DFT results

Within WC, ordered Sr2Hf0.5Ti0.5NbO6 (space group I4/mmm, #139) (remark: doubtful: the cell and its end members may not have kept one structure) is found to have an energy of mixing from Sr2TiNbO6 and Sr2HfNbO6 in the P4/mmm structure of -0.567 meV/atom.